Computed values

Within DFT-PBEsol, TlPtSbO6 (P312, no. 149) is found to have a calculated VBM–CBM gap of 0.00 eV.
Mo4IrRhCu2 (P4/mmm, no. 123) (-1.5% isotropic strain within the (001) plane) was studied in GAM, where its calculated VBM–CBM gap equals 0.00 eV.
Measurements on unstrained CdTe (sphalerite, F-43m) find a band gap of 1.5 eV (at Γ). Within hybrid DFT (HSE06), NaCl-type CdTe (+1.5% isotropic strain within the (111) plane) is found to have a calculated VBM–CBM gap of 0.00 eV.
Within HSE03, Fe4PtPdNi2 (Cmmm, no. 65) (under an applied pressure of 5 GPa) is found to have a calculated VBM–CBM gap of 0.00 eV.
UPt2In (I4/mmm, no. 139) was studied in hybrid DFT (HSE06), where its calculated VBM–CBM gap equals 0.00 eV.
C7H5P (Pc) was studied in rVV10, where its calculated VBM–CBM gap equals 2.58 eV.
TiAlO3 (Pnma) (+4.5% biaxial strain in the (001) plane) was studied in SCAN, where its calculated VBM–CBM gap equals 0.00 eV.
LaYSbP (R3m, no. 160) was studied in DFT-PBEsol, where its calculated VBM–CBM gap equals 0.00 eV.
Fe6AlGe (P-6m2, no. 187) (alternating spin-up and spin-down (0001) planes) was studied in HISS, where its calculated VBM–CBM gap equals 0.00 eV.
BePb3Te3S (R3m, no. 160) (in the BeHg3Te3S lattice) was studied in DFT (LDA), where its calculated VBM–CBM gap equals 0.00 eV.
Within DFT (r2SCAN), BiSb3S3 (R-3m, no. 166) (-1% isotropic strain within the (0001) plane) is found to have a calculated VBM–CBM gap of 0.00 eV.
TiMo2TaS8 (P-6m2) (-0.8% uniaxial strain along [1-100]) was studied in HSE06+D3(BJ), where its calculated VBM–CBM gap equals 0.00 eV.